Computed values

According to r²SCAN+U+rVV10, CoK₂I₄ (P2₁/m) has a mean Bader charge (K) of 0.84 e, a mean Bader charge (Co) of 0.88 e and a mean Bader charge (I) of -0.64 e.